Computed values

| Formula | Space group | Functional | Remark | Result | experiment |
|---|---|---|---|---|---|
| Ni₂AsO₆ | P312, #149 | r2SCAN+U | - | maximum atomic magnetic moment μ_max 1.76 μB; net magnetization 0.41 T; magnitude of the spin polarisation P at the Fermi energy 100 %; energy by which FM order is favored over the best competing order 33 meV per magnetic atom | - |
| Fe₂YSi₂ | I4/mmm, #139 | r2SCAN meta-GGA | - | maximum atomic magnetic moment μ_max 2.60 μB; net magnetization 0.75 T; magnitude of the spin polarisation P at the Fermi energy 13 %; energy by which FM order is favored over the best competing order 37 meV per magnetic atom | - |
| FeTiP | P6̄2m, #189 | r2SCAN meta-GGA | - | maximum atomic magnetic moment μ_max 1.93 μB; net magnetization 0.00 T; magnitude of the spin polarisation P at the Fermi energy 0.0 %; energy by which FM order is favored over the best competing order -55 meV per magnetic atom | - |
| chromium dichloride | Immm, #71 | r2SCAN+rVV10 | - | maximum atomic magnetic moment μ_max 3.37 μB; net magnetization 0.00 T; energy by which FM order is favored over the best competing order -14 meV per magnetic atom | CrCl2 (Pnnm): ordered moment 3.68 μB (for Cr, 4.2 K) |
| CaNi(SeO3)2 | C2/c | r2SCAN+U | the magnetic order is undecided | maximum atomic magnetic moment μ_max 1.71 μB; net magnetization 0.15 T; energy by which FM order is favored over the best competing order -0.1 meV per magnetic atom | - |
| chromium ferrite | Imma, #74 | r2SCAN+U | - | maximum atomic magnetic moment μ_max 3.98 μB; net magnetization 0.31 T; energy by which FM order is favored over the best competing order -77 meV per magnetic atom | Fe2CrO4 (spinel, Fd-3m): saturation moment per atom 0.343 μB |
| FeAg₂Li₃Cl₈ | P3̄m1, #164 | r2SCAN+U | - | maximum atomic magnetic moment μ_max 4.03 μB; net magnetization 0.00 T; energy by which FM order is favored over the best competing order -19 meV per magnetic atom | - |
| MnNiTl₂Br₆ | P2₁/c, #14 | r2SCAN+U+rVV10 | - | maximum atomic magnetic moment μ_max 4.49 μB; net magnetization 0.13 T; energy by which FM order is favored over the best competing order -80 meV per magnetic atom | - |
| MnCaSrN₃ | Cc, #9 | r2SCAN meta-GGA | - | maximum atomic magnetic moment μ_max 1.26 μB; net magnetization 0.00 T; energy by which FM order is favored over the best competing order -36 meV per magnetic atom | - |
| RhFeO₃ | R3c, #161 | PBE+U | - | maximum atomic magnetic moment μ_max 3.77 μB; net magnetization 0.00 T; energy by which FM order is favored over the best competing order -144 meV per magnetic atom | - |
| Fe₂CsAs₂ | I4/mmm, #139 | r2SCAN+rVV10 | - | maximum atomic magnetic moment μ_max 2.86 μB; net magnetization 0.00 T; magnitude of the spin polarisation P at the Fermi energy 0.0 %; energy by which FM order is favored over the best competing order -338 meV per magnetic atom | - |
| Ta₄UC₅ | P6₃/mmc, #194 | r2SCAN meta-GGA | the magnetic order is undecided | maximum atomic magnetic moment μ_max 1.12 μB; net magnetization 0.00 T; magnitude of the spin polarisation P at the Fermi energy 0.0 %; energy by which FM order is favored over the best competing order -1 meV per magnetic atom | - |